Computed values

V2O5 (space group P4/n) was studied in r²SCAN, where its ion-clamped dielectric constant (r²SCAN) equals 5.51. Measurements on V2O5 (Pmmn) find an electronic permittivity of 4.
tetragonal CuCd<sub>2</sub>ZnS<sub>4</sub> (space group I-42m) was studied in r²SCANh, where its theoretical E<sub>g</sub> equals 0.46 eV.
Within r²SCAN, tetragonal MgIr<sub>2</sub>Be<sub>2</sub> (space group P4/mbm) is found to have a shear modulus of elasticity of 108 GPa and a Young's modulus of 274 GPa.
Within r²SCAN, ScCu4Au (space group F-43m) is found to have an E<sub>f</sub> of -0.33 eV/atom.
orthorhombic Mn<sub>3</sub>Ir<sub>5</sub> (space group Cmmm) was studied in r²SCAN, where its volume per atom equals 13.8 A^3/atom.
Within r²SCAN, orthorhombic LaMoN<sub>3</sub> (space group Pna2<sub>1</sub>) is found to have an E<sub>f</sub> of -1.09 eV/atom.
A (001) slab of tetragonal Ti<sub>2</sub>Si<sub>2</sub>AsTe (space group P4mm) was studied in r²SCAN, where its γ<sub>surf</sub> equals 0.39 J/m².
tetragonal YMnSi (space group P4/nmm) was studied in SCAN, where its mass per unit volume equals 4.98 g/cm3 and its N(E<sub>F</sub>) equals 0.42 per eV per atom.
Within HSE06+D3, rhombohedral BeGaPSe (space group R3m) is found to have a theoretical E<sub>g</sub> of 2.27 eV.
trigonal Ti<sub>13</sub>C<sub>12</sub>Bi (space group P3m1) was studied in GGA-PBEsol, where its E<sub>f</sub> equals -0.85 eV/atom.
Within r²SCAN, ZrCoSn (space group F-43m) is found to have an E<sub>f</sub> of -0.42 eV/atom.
Within HSE, monoclinic ZnAl<sub>3</sub>GeN<sub>5</sub> (space group P2<sub>1</sub>) is found to have a theoretical minimum direct band gap of 4.57 eV, a theoretical band gap in the presence of spin-orbit coupling of 4.56 eV, a mass per unit volume of 4.46 g/cm3 and a formation energy with respect to competing phases of 6 meV per atom.
Within r²SCAN+rVV10, cubic OsTeSe (space group P2<sub>1</sub>3) is found to have an E<sub>f</sub> of -0.20 eV/atom.
Within r²SCAN+rVV10, cubic Sc<sub>4</sub>Ge<sub>3</sub> (space group I-43d) is found to have an E<sub>f</sub> of -0.95 eV/atom.
Within r²SCAN, orthorhombic LaB<sub>3</sub>C<sub>3</sub> (space group Cmme) is found to have a magnetic moment per atom of 0.00 μ_B/atom.
monoclinic Li<sub>2</sub>AgGaSiS<sub>5</sub> (space group P2<sub>1</sub>) was studied in HSE, where its E<sub>f</sub> equals -0.96 eV/atom.
CdSeS (space group P213) was studied in r²SCAN+rVV10, where its B<sub>0</sub> equals 65 GPa.
Within r²SCAN, a H interstitial defect (H<sub>i</sub>) in tetragonal LaCo<sub>9</sub>Si<sub>4</sub> (space group I4/mcm) is found to have a binding energy of a single interstitial H atom of 0.20 eV, a V(host + one H atom) − V(host) of 2.8 Å³, a H-induced change in net cell magnetic moment (one atom added) of 0.66 Bohr magnetons and a decrease in total magnetic moment on adding one H atom of -0.66 Bohr magnetons.
Within DD-RSH-CAM with spin-orbit coupling, trigonal SrNiTeO<sub>6</sub> (space group P312) is found to have a theoretical smallest vertical gap relative to the band gap E<sub>g</sub>, both from DD-RSH-CAM of 0.12 eV.
Within HSE06 with spin-orbit coupling where it matters, at 300 K, tetragonal LaAlN<sub>2</sub> (space group P4/nmm) is found to have a density of states effective mass of holes calculated with the HSE06 hybrid functional of 5.07 m_0.
monoclinic CsSi (space group C2/c) was studied in r²SCAN+rVV10, where its mass per unit volume equals 3.49 g/cm3, its formation energy with respect to competing phases equals 10 meV per atom and its atomisation energy per atom equals 2.98 eV/atom.
Within HSE, Ca3PbO4 (space group I4/mmm) is found to have a volume per atom of 14.9 A^3/atom.
Within r²SCAN+rVV10, a (010) slab of monoclinic GaTi<sub>2</sub>VO<sub>8</sub> (space group P2/c) is found to have a CBM depth below vacuum (semi-local functional) of 5.99 eV and an IE (semilocal DFT) of 8.19 eV.
orthorhombic Y<sub>5</sub>AgZnBi (space group Fmmm) was studied in r²SCAN, where its magnetic moment per atom equals 0.00 μ_B/atom.
Within r²SCAN+rVV10, monoclinic WMoO<sub>6</sub> (space group P2<sub>1</sub>/c) is found to have a mass per unit volume of 6.37 g/cm3, a formation energy with respect to competing phases of 56 meV per atom and an atomisation energy per atom of 6.09 eV/atom.
tetragonal ZnAl<sub>6</sub>As<sub>4</sub>Se<sub>4</sub> (space group P-42<sub>1</sub>m) was studied in HSE, where its theoretical E<sub>g</sub> equals 2.36 eV.
NiAs-type MgSe (space group P6<sub>3</sub>/mmc) was studied in r²SCAN, where its mass per unit volume equals 4.19 g/cm3, its formation energy with respect to competing phases equals 25 meV per atom and its atomisation energy per atom equals 3.57 eV/atom. As measured, MgSe (phase not stated) has a density of 4.21 g/cm³ and a cohesive energy of 662 kJ/mol, or 3.43 eV per atom (heats of formation).
Within r²SCAN, the (321) surface of A15 V3Pt (space group Pm-3n) is found to have a vacuum work function of 4.05 eV.
triclinic Ba<sub>7</sub>Ca<sub>8</sub>Ni(O<sub>2</sub>)<sub>16</sub> (space group P1) (without spin polarization) was studied in PBE0, where its mass per unit volume equals 4.32 g/cm3.
Within r²SCAN, orthorhombic Cs<sub>3</sub>SbO<sub>4</sub> (space group Pnma) is found to have a magnetic moment per atom of 0.00 μ_B/atom.
Within HSE, orthorhombic Cu<sub>2</sub>ThSe<sub>3</sub> (space group Cmcm) is found to have a theoretical E<sub>g</sub> of 0.87 eV.
Within HSE, CaSb2O4 (space group P42/mbc) is found to have a magnetic moment per atom of 0.00 μ_B/atom.